ZrFe3B2 (P6/mmm) by PBEsol (remark: doubtful: it relaxed to a cell whose proportions differ from the given one's by over 8%) => DOS near EF (about ±0.4 eV) 0.836 states/eV per atom, spin polarisation near the Fermi level -37.96 %, maximum spin magnetic moment on a single atom 0.902 μB
silver (Im-3m, cubic) by WC => DOS near EF (about ±0.4 eV) 0.276 states/eV per atom
Ni2AgCuIn8 (P422, tetragonal) by BEEF-vdW => calculated band-gap energy 0.00 eV
PTe (C2/m, monoclinic) by r2SCAN+D3(BJ) (remark: doubtful: the cell's symmetry or starting geometry may have kept it from a lower structure) => unit-cell parameter a 6.711 angstrom, b-axis length 3.829 angstrom, cell parameter along the c axis 22.02 angstrom, ρ 5.585 g/cm^3, ⟨dNN⟩ 2.667 angstrom, average nearest-neighbor distance around P (CN = 3) 2.632 angstrom
In4GaAs5(100) surface (I-4, tetragonal), film 9.5 angstroms in thickness by r2SCAN => IP 4.79 eV
B2NP(100) surface (Pmn21, orthorhombic), film 7.2 angstroms in thickness by r2SCAN => IP 5.88 eV
VGa3(100) surface (I4/mmm, tetragonal), film 5.5 angstroms in thickness by WC (remark: doubtful: the cell may not be fully relaxed) => magnetization M 0.16 μB per atom
TaNb2Mo2Si10 (Fmmm, orthorhombic), neutral Ta-on-Nb antisite, supercell of 45 atoms by HSE06 => DOS near EF (about ±0.4 eV) 0.224 states/eV per atom
Co2Pd (P-62m, hexagonal), neutral Co-on-Pd antisite, supercell of 36 atoms by optPBE-vdW => DOS near EF (about ±0.4 eV) 1.011 states/eV per atom, spin polarisation near the Fermi level -72.17 %, total spin magnetic moment of the cell 47.78 μB, maximum spin magnetic moment on a single atom 1.816 μB
NaBaHgBi (F-43m, cubic), neutral Ba self-interstitial, relative to the pure elements, supercell of 32 atoms by PET-MAD-S 1.6 (machine-learned potential) => ΔEf 0.12 eV
MnCo4(110) surface (I4/m, tetragonal), film 11.6 angstroms in thickness by HSE06 => magnetization M 2.31 μB per atom
Ca2Zn2SiGe(11-20) surface (P-6m2, hexagonal), film 4.2 angstroms in thickness by HSEsol => IP 3.40 eV
SrSbO2Cl (Cmcm, orthorhombic) by PBEsol => min. optical phonon freq. at Γ (imag. as negative) 103.7 cm-1, average high-frequency dielectric constant 4.237, directionally averaged long-wavelength refractive index 2.058
h-ferroferric oxide (Cmcm, orthorhombic), C substitutional on O (site 2 of 3), 1 out of 24 by r2SCAN => DOS near EF (about ±0.4 eV) 0.301 states/eV per atom, spin polarisation near the Fermi level 0.96 %, total spin magnetic moment of the cell 1.753 μB, maximum spin magnetic moment on a single atom 3.937 μB
TiRh4Zn2Al (P4/mmm), neutral Al-on-Rh antisite, 32-atom cell, from the pure elements by r2SCAN+rVV10+SOC => ΔEf 1.64 eV
HfCrN (P4/nmm, tetragonal), Ni substitutional on Cr, 1 out of 8 by MACE-MPA-0 (machine-learned potential) => energy of substitution 0.47 eV
Ni2AuInSb(11-20) surface (P3m1, trigonal), film 8.5 angstroms in thickness by LDA => electron work function 4.72 eV
Nb2CrMn (Fm-3m), (110) surface, 8.6 Å film by LDA (remark: doubtful: it includes the strain energy of another functional's geometry) => surface formation energy 3.18 J m-2
AlB2P3 (Pmm2), Ga substituting for Al, 1 in 8 by r2SCAN => unit-cell parameter a 3.391 angstrom, b-axis length 10.32 angstrom, cell parameter along the c axis 4.942 angstrom, ⟨d⟩ from the doped site to its 4 NNs 2.271 angstrom, relative change in mean atomic volume -0.208 %
Cd8S2Se5Te (Cm, monoclinic), neutral Te-on-Se antisite (site 5 of 5), supercell of 32 atoms by HISS => calculated max. energy gap near EF 1.574 eV, calculated energy of the lowest unoccupied state relative to the highest occupied state 1.574 eV
La2Ir4AsP3 (P-4m2, tetragonal) by MS0 => DOS near EF (about ±0.4 eV) 0.456 states/eV per atom
Ta2WMoS8 (P3m1, trigonal), Sb substitutional on Ta (site 1 of 2), 1 out of 6 by r2SCAN => DOS near EF (about ±0.4 eV) 0.289 states/eV per atom
Sr2Au3Ag (Cm), (010) surface, 9.4 Å film by HSE06 (remark: doubtful: it includes the strain energy of another functional's geometry) => surface formation energy 0.74 J m-2
CaMg4Ir (Pmma, orthorhombic), neutral Ir vacancy, supercell of 24 atoms by mBEEF => DOS near EF (about ±0.4 eV) 0.519 states/eV per atom